Computed values

According to r2SCAN+rVV10, a surface Ta atom (bonded to 10 Ta, and to 2 C of the adsorbate; 0.1 Å above the adsorbate-free surface's top heavy atom; one of 3 alike) beside the adsorbed product of the step RuCp2 → Ru(C5H5)* + C5H5* on bare Ta(110) slab (surface concentration Γ = 0.81 nm⁻²) (remark: the product may have lower forms) has a Ta-Ta bond length (min) of 2.79 Å, a maximum bond distance r$_{max}$(Ta–Ta) of 3.42 Å, a distance from Ta to the nearest C atom of the adsorbate of 2.35 Å and a maximum Ta–C bond distance to the adsorbate of 2.43 Å. According to RPBE//r2SCAN+rVV10, GaN(10$\bar{1}$0) + 12.2 H/nm² (adsorbed on the bare surface) (0.99 nm² slab cell) has a vacuum-level shift ΔE$_{vac}$ from the unmodified surface, with the slab-interior potential as reference of 0.00 eV. According to r2SCAN+rVV10, one Cl atom on free-standing monolayer 1H-MoS2 with O in place of one S of the upper face (at the transition state for passing through) (remark: bonds of the sheet break open; new bonds form within the sheet) has a magnetic moment from the integrated net spin density of 1 Bohr magnetons. At the rev-vdW-DF2 level, an ordered monolayer of the sulfonic acid C10H5F17O3S (R-SO3H → RSO3* + ½ H2, R = 1H,1H,2H,2H-perfluorodecyl) on adsorbate-free Pt(111) surface (1-molecule cell, 3 molecules/nm²) (remark: this kind of calculation missed its lab check; such changes were mostly too negative) shows a coating-induced work function change of -0.23 eV. According to PBEsol on HSE06 geometries, S on Si's site next to Te on Si's site in diamond cubic Si (Fd-3m) (charge +1, spin 1/2, about Cs symmetry, nucleus: Si with 1 S at 2.29 Å and 3 Si at 2.33 to 2.36 Å, 3.97 Å from the atom with the most spin) (remark: probably depends on the cell's size; sensitive to the k-mesh) has a N↑ − N↓ in the atom's Voronoi cell of 0.058 electrons. According to HSE06, a N dopant on an O site next to an Al dopant on a Si site in HfSiO$_{4}$ (I4$_{1}$/amd, no. 141) (charge +3, spin 1/2, about C1 symmetry, nucleus: Hf with 8 O at 2.07 to 2.64 Å, 3.44 Å from the atom with the most spin) has a N↑ − N↓ in the atom's Voronoi cell of 0.011 electrons, a PAW-sphere p spin population of the atom of 0.001 electrons and a d-projected spin magnetization within the atom's PAW sphere of 0.007 electrons. According to LAK on r2SCAN geometries, GaSb (F-43m) with Si on 1.56% of the Sb sites (2.7×10²⁰ cm⁻³) (periodic array of neutral dopants, at the undoped r2SCAN+rVV10 lattice, no spin-orbit coupling) (remark: not checked against measurements) has a doping-induced valence band edge shift (aligned at the host cores) of 0.026 eV, an unfolded spectral weight of the valence band maximum of 100 %, a silicon character of the valence band edge of 0.8 %, a host-core-aligned shift of the conduction band minimum (CBM) with doping of 0.021 eV, a spectral weight retained by the conduction band edge of 99 % and a Si character of the CBM of 0.5 %. At the B3LYP-D4/C-PCM level, the intermediate in the aqueous cleavage of the Si-N bond of Si(CH3)(OH)2-NHSiH3 (a cluster model of SiCN) by H2PO4⁻ (3 further explicit waters, etchant at 1 mol/L, associative path; at this point: adduct) shows a r(Si–N_leaving) of 2.123 Å. At the rev-vdW-DF2 level, a 4-atom Pt cluster on hydroxylated monoclinic HfO2(-111), with 2.3 terminal OH and 2.3 bridging OH per nm² (lowest form found, unreacted with the surface) (remark: the same calculation in r2SCAN+rVV10 missed its lab check; the program warned about an electronic state) shows a cluster binding energy per atom with respect to atoms in vacuum (> 0 if bound) of 4.14 eV. According to RPBE, Sb replacing Si at the coincidence heterointerface of the tetragonal polymorph of MoSi$_{2}$, (110) face, and the N-terminated (111) face of TiN (areal solute density 1/0.71 nm⁻², commensurate 4:9 surface cells, θ = 0.1°, ε(TiN) = 0.9%, 0.6%) (remark: not checked against measurements; an idealized interface, with no sites tried inside the TiN) has a lowest segregation energy, referenced to a substitutional site in bulk MoSi$_{2}$ (negative values favour segregation) of -1.69 eV. At the RPBE level, a 6-atom Sb cluster on TiN(111), with a full layer of NH in the places of the next N (lowest form found, unreacted with the surface) (remark: the same calculation in r2SCAN+rVV10 missed its lab check; the intact adatom is only metastable; another search's cluster is lower in this method; an idealized termination) shows an E$_{b}$/n relative to isolated adatoms (positive = attractive) of 1.93 eV and an E_(N−1) + E$_{1}$ − E$_{N}$ (adsorbed clusters and isolated adatom) of 2.29 eV. According to LAK on r2SCAN geometries, an O atom (bonded to 2 In and 1 Ga at 2.00 to 2.13 Å) in In-Ga-O in the amorphous phase (In:Ga at. ratio 1:1) (defect-free, melt-quenched sample 7) (remark: such values missed their lab check; a learned potential made the glass) has a C_Q (e²qQ/h) of ¹⁷O of 3.47 MHz.